DFT results

Q: What does GGA-PBEsol give for randomly placed Si atoms on Ru sites in Ru1 Si1 (No. 221) (defect-to-lattice-site ratio 11.8:100, corresponding to 24% of the ruthenium positions) (remark: the lattice partly rebuilt itself on relaxing; a cell changed shape, which a film might not allow; not fully relaxed)?
A: The N(E_F) is 0.28 states/(eV atom).

Task: estimate the PBE0-D3(BJ)//ωB97X-D3(BJ) result for the gas-phase bond fission of GeCl3(NSi2H6) yielding GeCl2(NSi2H6) + Cl (remark: not checked against measurements).
Answer: bond dissociation energy at 0 K 3.84 eV

Q: What does transition-state theory on HSE06-D3(BJ)//r2SCAN+rVV10 give for the reaction O-H* + HfI4 → O-HfI3* + HI at a full inhibitor layer of bis(dimethylamino)dimethylsilane (bound by SiMe2(NMe2)2 + H* → SiC4H12N* + C2H7N; 1.7 per nm²), less one molecule per cell, on OH-terminated amorphous HfO2 (6.7 OH nm⁻²) (at a gas pressure of 10 Pa, in a 1.19 nm² simulation cell) (remark: not checked against measurements; from a constrained structure, not a true saddle; one patch of a glass that a learned potential made; other bonds change too; the top may be a constrained point on the way into the layer; with estimated vibrations)?
A: The decadic logarithm of the reverse reaction rate constant, k in s⁻¹, at 250 °C is 1.2.

Q: What does r2SCAN+rVV10 give for tetragonal (P42/nmc) ZrO2 with Y on 6.25% of the cation sites and compensating vacancies on 1.56% of the O sites (clamped to the polar phase's (111) plane at 0% biaxial strain, in its own lowest orientation, one quasi-random Zr30Y2O63 cell)?
A: The volume/cation is 33.81 Å3 and the average in-plane normal stress, (σ_1 + σ_2)/2, tension positive is 0.6 GPa.

Task: estimate the PBE0-D3(BJ) result for the gas-phase reaction Zr(OMe)4(NMe3) → Zr(OMe)4 + NMe3.
Answer: reactant Zr-N distance to the leaving group 2.508 angstrom, overall Wiberg-Mayer bond order between the leaving ligand and the rest of the complex 0.23, relaxed force constant of the bond that breaks 63 N/m, Σq_Bader over the atoms of the leaving ligand, reactant state 0.06 e and D_e (frozen fragment geometries) 109 kJ mol⁻¹

Task: estimate the ωB97M-V/C-PCM//B3LYP-D4 with no outer waters and a literature proton hydration energy result for the aqueous ligand substitution [Ti(OH)4(H2O)2] + H⁺ + Cl⁻ → [TiCl(OH)3(H2O)2] + H2O (remark: not checked against measurements, and ωB97M-V/SMD's mean absolute error on binding constants is 8.1 log units).
Answer: log10 equilibrium constant (25 °C) 5.0

Q: What does rev-vdW-DF2//r2SCAN+rVV10 give for the etch step CF4(g) → CF3 (on 1 Ir and 1 O) + F (on 1 Ir) (CF4 breaking its C-F bond) on bare IrO2(110) (1.20 nm² cell) (remark: not checked against measurements)?
A: The adsorption energy E_ads prior to reaction, with negative values for exothermic adsorption is -0.33 eV.

Task: estimate the DD-r2SCAN result for a Pd_Si center in Si (total magnetic moment 0 μB for q = +2 and 1 μB for q = +1) (remark: such values missed their lab check).
Answer: vertical optical emission energy, conduction band to defect, charge +2 before capture 0.99 eV and Franck-Condon photoionization energy for hole release from charge +2 0.16 eV

Q: What does HSE06 give for substitutional W on an In site near the amorphous HfO2/amorphous In3GaZn2O8 interface (at a depth of 1.3 Å in amorphous In3GaZn2O8 from interface 1) (remark: one site in one model; shallow levels aren't counted; includes a wider rearrangement of the stack)?
A: The stable charge state across the a-In3GaZn2O8 band gap is 3 e.

Task: estimate the HISS result for a doubly H-occupied O vacancy in amorphous indium zinc oxide (In/Zn = 1/3) (remark: a learned potential made the glass; not checked against measurements; in r2SCAN it would probably ionise first at some sites; a larger cell would probably lower r2SCAN's barrier at most sites).
Answer: site-to-site standard deviation of the minimum single-hop activation energy for 2 M–H → H2 (q = 0) 0.50 eV

Q: What does optB88-vdW//rev-vdW-DF2 give for the decomposition of adsorbed Al(iPr-amd)(C2H5) to adsorbed Al(C2H5) and adsorbed N,N'-diisopropylacetamidinate on the NiAl(110) surface terminated by both aluminum and nickel (iPr-amd: N,N'-diisopropylacetamidinate) (remark: this method puts whole depositions too far uphill)?
A: The reaction energy for separately adsorbed reactants and products is 0.48 eV.

Q: What does r2SCAN+rVV10 give for EtOH adsorbed on hydroxylated monoclinic ZrO2(-111), with 4.5 bridging OH per nm² (coverage 0.75 × 10¹⁴ cm⁻², molecular state) (remark: not checked against measurements; a bond of the surface opens)?
A: The energy of adsorption, negative when adsorption is favorable is -1.38 eV.

Task: estimate the r2SCAN+rVV10//rev-vdW-DF2 result for BH3 adsorbed on the Ru (10-15) facet (remark: the same calculation in rev-vdW-DF2 missed its lab check).
Answer: E_ad (negative = bound) -3.20 eV

Q: What does rev-vdW-DF2 give for the reaction C2H5* → C2H4* + H* on Rh(211) (remark: this method missed its lab check)?
A: The activation energy from the adsorbed reactant is 0.16 eV.

Task: estimate the DD-r2SCAN result for a Ge_Mg center in Mg1 O1 (most stable geometry for each charge state) (remark: not checked against measurements).
Answer: relaxation volume of the defect with charge 0 9.6 Å3, slope of the defect formation energy versus biaxial strain in the (001) plane (tensile positive) for charge state 0 -151 meV/% and strain coefficient of the formation energy for uniaxial stress along [110], tension positive, charge state q = 0 -71 meV/%

Task: estimate the r2SCAN + Boltzmann transport with electron-phonon scattering result for LuGa3 (Pm-3m) (remark: this method missed its lab check on Hall coefficients for a constant mean free path).
Answer: ordinary low-field Hall coefficient R_H at 295 K (negative for electrons) -2.38 ×10⁻¹⁰ m³/C and phonon-limited Hall mobility μ_H at 295 K 19 cm²/(V s)

Q: What does harmonic transition-state theory on rev-vdW-DF2 give for the reaction SiI2N(CH3)2* → N(CH3)2* + SiI2* on Si-terminated C54-TiSi2(111) (remark: this method missed its lab check on barriers)?
A: The log10 of the forward rate constant in s⁻¹ at 200 °C is 7.7, the log10 of the forward rate constant in s⁻¹ at 300 °C is 8.7, the log10 of the forward rate constant in s⁻¹ at 400 °C is 9.5 and the log₁₀(k_−1/s⁻¹), reverse step, per site with θ = 1 for each reacting adsorbate, T = 300 °C is 10.0.

Q: What does ωB97X-D3(BJ) give for gaseous BuPO3H2⁺ (doublet, rearranged, cation of: butylphosphonic acid)?
A: The smallest C–H separation is 1.100 angstrom, the shortest C-C distance is 1.491 Å, the smallest C–P separation is 1.770 angstrom, the smallest P–O separation is 1.557 angstrom and the smallest O–H separation is 0.971 angstrom.

Task: estimate the PBE0-D3(BJ)//ωB97X-D3(BJ) result for the gas-phase dissociative ionization e⁻ + ZnH(hmds) → Zn(hmds)⁺ + H + 2 e⁻ (hmds: bis(trimethylsilyl)amido) (remark: not checked against measurements).
Answer: thermochemical reaction threshold ΔE(0 K) 10.59 eV

Task: estimate the r2SCAN+rVV10 result for the reaction Al* + 3 F* + PMe3(g) → Al vacancy + AlF3(PMe3)(g) at a top Al atom (originally bonded to 4 F and 2 O) on amorphous AlOF (in a rebuilt form of the surface, 1.39 nm² cell) (remark: not checked against measurements; one site of one small amorphous model).
Answer: overall energy of reaction per atom etched 3.91 eV

Task: estimate the r2SCAN + Boltzmann transport with electron-phonon scattering result for L12 Ni3Ge (No. 221) (remark: this method missed its lab check).
Answer: phonon-limited electrical resistivity at 295 K 36.3 μΩ cm and carrier mean free path of the electrons at 295 K, as the ρλ product over the electron-phonon resistivity 6.98 nm

Task: estimate the HSE06 result for a N_i center in As1 Ga1 (q = -1) (remark: from a small supercell, whose images affect the defect strongly).
Answer: nearest-neighbor N–As distance 1.84 angstrom, nearest-neighbor N–Ga distance 1.87 angstrom and N–Ga distance to the 2nd nearest Ga atom 1.90 angstrom

Task: estimate the transition-state theory on ωB97M-V//r2SCAN+rVV10 result for the reaction PH3 → PH2* + H* on OH-terminated amorphous Al2O3 (7.2 OH nm⁻²) (at a gas pressure of 10 Pa, in a 1.11 nm² simulation cell) (remark: r2SCAN+rVV10 missed its lab check on sticking probabilities; includes a surface proton's move; one patch of a glass that a learned potential made; the slab has a lower form; with estimated vibrations).
Answer: log10(k/s⁻¹) from the adsorbed state at 250 °C -11.1

Q: What does HSE06 give for W2CoB2 (Immm) (r2SCAN structure, axes a < b < c)?
A: The specific Sharvin conductance, (001) plane is 0.561 ×10¹⁵ S/m², the specific Sharvin conductance, (100) plane is 0.694 ×10¹⁵ S/m², the specific Sharvin conductance, (010) plane is 0.902 ×10¹⁵ S/m², the specific Sharvin conductance, (110) plane is 0.749 ×10¹⁵ S/m², the specific Sharvin conductance, (101) plane is 0.673 ×10¹⁵ S/m² and the specific Sharvin conductance, (011) plane is 0.821 ×10¹⁵ S/m².

Q: What does LAK + Landauer transport give for the Σ15 (5-12)[11-2] symmetric tilt grain boundary in bcc W (remark: the same calculation in r2SCAN missed its lab check)?
A: The resistance-area product is 1.50 fΩ m², the mean electron reflectance is 53.0 % and the area-normalized Landauer conductance is 0.3544 ×10¹⁵ S/m².

Q: What does PBE0-D3(BJ) give for gaseous AuCl?
A: The total dipole moment is 3.75 D, the ε_HOMO is -8.01 eV, the calculated ΔE_HOMO-LUMO is 4.24 eV, the zero-point vibrational energy is 2.2 kJ mol⁻¹, the S⦵(298 K) is 252 J/(mol K) and the harmonic wavenumber of the most intense infrared absorption is 371 cm⁻¹.

Q: What does harmonic transition-state theory on r2SCAN+rVV10//rev-vdW-DF2 give for the bond scission of adsorbed CHNH that gives CNH* and H* on copper (111) (remark: the same calculation in rev-vdW-DF2 missed its lab check on barriers)?
A: The log10 of the forward rate constant in s⁻¹ at 200 °C is 4.8, the log10 of the forward rate constant in s⁻¹ at 300 °C is 6.4, the log10 of the forward rate constant in s⁻¹ at 400 °C is 7.5 and the log₁₀(k_−1/s⁻¹), reverse step, per site with θ = 1 for each reacting adsorbate, T = 300 °C is 5.2.

Task: estimate the r2SCAN+rVV10 result for Ir3/Ag(111) (energetically preferred flat adsorption geometry).
Answer: min. d(Ir–Ir), intracluster 2.43 angstrom, distance to the nearest surface Ag atom 2.63 angstrom, Bader net charge on the supported cluster (positive = electron-deficient) -0.50 e, total Hirshfeld spin moment of the cluster 2.7 μ_B and adhesion energy from a single-point free-cluster reference at the supported geometry (positive if bound) 6.36 eV

Task: estimate the HSE06 on r2SCAN geometries result for an excess Na atom in BPSG with B:P:Si = 3:2:14 (ε_F = E_g/2, referenced to the VBM) (remark: not checked against measurements; the glass is a bond-switching model).
Answer: most stable charge state 1 e

Task: estimate the r2SCAN ΔSCF on r2SCAN+rVV10 geometries result for an O atom (bonded to S) of gaseous thionyl chloride (SOCl2) (one molecule in free space).
Answer: O 1s ionization potential (IP, relative to vacuum, aligned to one experimental line) 539.14 eV, O 1s BE shift from O with 2 bonded H neighbors in H2O vapor -0.76 eV, initial-state component of the O 1s binding energy shift with respect to O coordinated by 2 H atoms in gaseous H2O 1.59 eV and electronic relaxation part of the oxygen 1s XPS shift, referenced to O attached to 2 H in H2O vapour -2.35 eV

Task: estimate the B3LYP-D4/C-PCM result for the transition state in the aqueous cleavage of the Si-C bond of Si(OH)2F-CH3 (a cluster model of a low-k organosilicate) by water (3 further explicit waters, in pure water, direct path with no adduct; at this point: Si-O forms, Si-C breaks and 3 H transfers).
Answer: internuclear distance of the scissile Si–C bond to the leaving group 2.072 angstrom, imag. freq. (abs. value) 1277 cm⁻¹, interatomic distance r(Si-O) for the developing bond 1.729 angstrom and ∠(incoming group···central atom–leaving group) 89 degrees

Task: estimate the r2SCAN+rVV10 result for the reaction Si-F + NH3 → Si-NH2 + HF of one molecule with one Si-F bond in amorphous silicon oxyfluoride (SiOF) whose F atomic fraction is 7% (represented by Si36F8O68) (at one 1.58 Å bond picked as typical, with the attacked Si bonded to F at 1.58, O at 1.60, O at 1.62 and O at 1.62 Å, and the leaving F to 1 Si, with the molecule beside it, before it reacts) (remark: the glass is a bond-switching model).
Answer: net Bader charge of the silicon atom under attack 3.28 e, q_Bader(leaving F) -0.84 e, Bader charge on the N atom of the molecule -1.17 e and Bader charge q(H) of the transferred atom 0.40 e